DFT results

According to r2SCAN+rVV10, a gain peak (mostly the O-H stretch of weakly hydrogen-bonded OH bonded to Si; the 3rd highest in wavenumber of 3 such) in the infrared difference spectrum (after less before, reacting groups only, field normal to the surface, 20 cm-1 line width) of the step Hf-O-H* + ZrCl4 → Hf-O-ZrCl3* + HCl (earlier: HfCl4 binds at O-H and loses Cl as HCl, then H2O replaces the grafted group's Cl with OH, releasing HCl (three times)) on (101) surface of α-cristobalite SiO2 with 4.9 Q³ silanols/nm² (A_cell = 1.6 nm²) (remark: not checked against measurements; the product may have lower forms) has an IR band strength gained per cell, quoted for a single line with the same peak height of 170 km/mol.